Calculated properties

[TASK] N-decorated O vacancy near the interface of amorphous HfO2 on amorphous In2O3, 1.3 Å deep in a-In2O3, measured from interface 1 (remark: one site in one model; shallow levels aren't counted; the passivant doesn't stay bonded at the defect; the defect moves or rebonds away from this site; includes a wider rearrangement of the stack; a more oxidized form may be more stable): preferred charge state for a Fermi level at the valence band top of amorphous In2O3 = 5 e